Computed values

| compound | system | method | remark | energy relative to 0.5 anatase TiO2 + 0.5 rutile SnO2 [meV per formula unit] |
|---|---|---|---|---|
| anatase-type TiO$_2$–SnO$_2$ superlattice with (100) stacking | 1/1 cation-layer stacking, stress-free | r²SCAN+rVV10 | not checked against measurements | 235.3 |